(131)-oriented LaPtSn3 surface (space group No. 65), PtSn3 termination above 2 La; DFT-r2SCAN; outer atoms move out from slab middle (Pt) -0.65 Å
ordered Mg0.75Zn0.25O (space group No. 65), Cl_O, site 4h at 0.25 0 0.5; r2SCAN with HSE06 band edges; transition level above valence band (+1/0) 5.26 eV; transition level below conduction band (+1/0) 0.03 eV